Calculated properties

With ωB97M-V/C-PCM//B3LYP-D4 with no outer waters, we obtain for the ligand exchange reaction [Fe(H2O)6]³⁺ + NO3⁻ → [Fe(NO3)(H2O)5]²⁺ + H2O in water (ligand, in any protonation state: nitrate) (remark: the same calculation in ωB97M-V/SMD missed its lab check) a log10 K_assoc at T = 25 °C of 10.9. Calculations on the reaction TiCl* → Ti* + Cl* on Si-terminated TiSi(210) (axes b < c < a) with rev-vdW-DF2 (remark: this method missed its lab check; the saddle has no imaginary mode on a rigid slab; the top lies below the separated reactants or products) yield an activation energy from the adsorbed reactant of 0.94 eV. With r2SCAN, we obtain for an In atom (with a share of the trapped electrons; neighbours O at 2.16, 2.19 and 2.23 Å; nearest metal Zn at 2.62 Å; 1.71 Å from the defect) at an O vacancy holding one H (charge -1; as H on metal; the missing O was bonded to 1 In, 1 Ga and 1 Zn; nearest metals In at 1.7 Å, Zn at 1.8 Å, Ga at 2.3 Å, In at 3.7 Å and In at 4.2 Å) in InGaZnO4 in a low-density amorphous state at 4.75 g/cm³ (remark: not checked against measurements; a learned potential made the glass; metals trap two of the electrons, and in HSE06 such forms are almost never as stable as charge +1; without the cell's charged background, about 0.2 eV higher per unit of positive charge; with the core hole its sign may differ) an initial-state contribution to the In 1s binding energy shift from the average over In atoms in the defect-free film of 0.11 eV and a change in the atom's initial-state In 1s binding energy on introducing the defect of -0.33 eV. With transition-state theory with Eckart tunneling on ωB97M-V//ωB97X-D3(BJ), we obtain for the gas-phase reaction Al(CH3CH(CH3)O)(CH3)2 + HOSiH2OSiH2OH → Al(OSiH2OSiH2OH)(CH3CH(CH3)O)(CH3) + CH4 (second reactant: a molecular model of a pair of neighbouring silanols; surface modeled: silica) (remark: not checked against measurements; a proton relay through the neighboring OH wasn't searched, and can be far lower; overstated, as the saddle lies below the reactants) a log10 rate constant (cm3 molecule-1 s-1, 100 °C, high-P limit) of -10.7, a log10 rate constant (cm3 molecule-1 s-1, 200 °C, high-P limit) of -12.2, a log10 rate constant (cm3 molecule-1 s-1, 300 °C, high-P limit) of -13.2 and a log10 rate constant (cm3 molecule-1 s-1, 400 °C, high-P limit) of -13.8. Calculations on Si-N bond breaking by H2O in the water-solvated Si(CH2SiH3)(OH)2-NHSiH3 cluster model of SiCN (in pure water, 3 extra waters treated explicitly, associative pathway other than the most favorable one found) with ωB97M-V/SMD//B3LYP-D4 (remark: this method missed its lab check; ωB97M-V's Si-N barriers are far below those from measured etch rates) yield a Gibbs free energy barrier at 25 °C (largest rise from the reactants or any preceding minimum) of 99.0 kJ/mol. Calculations on the reaction MoOF4 → MoOF3* + F* on amorphous HfO2 with 6.7 OH per nm² (1.19 nm² cell) with r2SCAN+rVV10 (remark: this method missed its lab check on barriers; a higher saddle may lie on the way; includes a rearrangement of the surface; one patch of a glass that a learned potential made; other bonds change too; the adsorbed molecule has a nearly broken bond) yield an activation energy Ea referenced to the adsorbed state of 0.89 eV. With CCSD(T)//PBE0-D3(BJ), we obtain for the gas-phase reaction CoBr → Co + Br (remark: a large T1 diagnostic) a BDE at 298 K of 270.0 kJ/mol. With r2SCAN molecular dynamics, we obtain for one impact of a neutral 5 eV Ar atom on (0001) surface of graphite (approach at 60° from perpendicular, extrapolated incoming path passing two first-layer C atoms at 1.74 and 1.03 Å, target temperature 0 K, depth increasing inward from the highest host atom) (remark: one trajectory, not a mean) a nearest-neighbor distance dNN of the projectile at 88.4 fs of 2.74 Å, a nearest-neighbor distance dNN of the projectile at 119.6 fs of 3.27 Å, a nearest-neighbor distance dNN of the projectile at 135.2 fs of 3.40 Å, a nearest-neighbor distance dNN of the projectile at 150.7 fs of 3.48 Å and a nearest-neighbor distance dNN of the projectile at 181.9 fs of 3.81 Å.